Calculated properties

formula & method & remark & thermochemical threshold energy at 0 K [eV] \\
\hline
gas-phase dissociative electron attachment e⁻ + MgCl(OMe) → Mg(OMe) + Cl⁻ & ωB97M-V//ωB97X-D3(BJ) & not checked against measurements & 1.29 \\